## Ca6RhAu2 (space group P-62m, No. 189)
r²SCAN results
ε2^inter(3 eV): 4.4
ε2^inter(5 eV): 4.0

## Mg6PdAu (space group I4/mmm, No. 139)
r²SCAN results
ε2^inter(0.5 eV): 39
ε2^inter(0.75 eV): 38
ε2^inter(1 eV): 48
ε2^inter(1.25 eV): 36
ε2^inter(1.5 eV): 32
ε2^inter(2 eV): 15

## La4NiGa12 (space group Im-3m, No. 229)
r²SCAN results
ε2^inter(0.5 eV): 98
ε2^inter(0.75 eV): 63
ε2^inter(1 eV): 54
ε2^inter(1.25 eV): 45
ε2^inter(1.5 eV): 44
ε2^inter(2 eV): 30

## Co2Pt2O7 (space group Fd-3m, No. 227)
r2SCAN+U results
ε2^inter(0.5 eV): 44
ε2^inter(0.75 eV): 20
ε2^inter(1 eV): 7.7
ε2^inter(1.25 eV): 4.7
ε2^inter(1.5 eV): 4.4
ε2^inter(2 eV): 2.4